iron aluminum fluoride FeAlF5 in Immm
functional: r2SCAN+U
calculated Eg^dir: 3.81 eV

InAlSeS2 in Cmc21
functional: r²SCAN
calculated Eg^dir: 2.30 eV

anosovite-type tantalum(V) nitride
functional: HSE06
calculated Eg^dir: 2.49 eV
calculated band gap with SOC: 2.28 eV
mass density: 10.00 g/cc
formation energy with respect to competing phases: -94 meV per atom
experiment: density 9.85 g/cm³

LiBa3Zr5Ta3O21 in Cmc21
functional: HSE06
calculated Eg^dir: 4.72 eV